Simulation summary

CdZn3S4(11-20) surface (P3m1) (7.8 Å film) was studied in PBE+D3(BJ), where its ionization potential equals 6.06 eV.
Within r2SCAN+D3(BJ), NbW3S7Se (P3m1) is found to have a density of states within about 0.4 eV of the Fermi energy of 0.202 states/eV per atom.
Within GGA-PBE, La4HfTi3O14 (R-3m) (remark: doubtful: it includes the strain energy of another functional's geometry) is found to have a formation enthalpy of -3.32 eV atom⁻¹.
Within GGA-PBEsol, SnSi5C6 (Cm) is found to have a lattice parameter along the a axis of 16.46 Å, a lattice parameter b of 3.152 Å and a c of 5.188 Å.
Ti2CN(100) surface (Pmmn) (6.0 Å film) was studied in GGA-PBEsol, where its density of states within about 0.2 eV of the Fermi energy equals 0.572 states/eV per atom.
Ni-site Au (Au_{Ni}) (next to 3 Al and 9 Ni) in Ni3Al4 (R-3m) (8.33% Au) was studied in GGA-PBEsol, where its density of states within about 0.4 eV of the Fermi energy equals 0.557 states/eV per atom.
A sheet of Al4In2Te3Se3 was studied in GGA-PBEsol, where its calculated E_gap equals 1.63 eV.
A two-dimensional crystal of LaYC2I2 (Cm) (2 layers) was studied in WC, where its density of states within about 0.2 eV of the Fermi energy equals 0.288 states/eV per atom.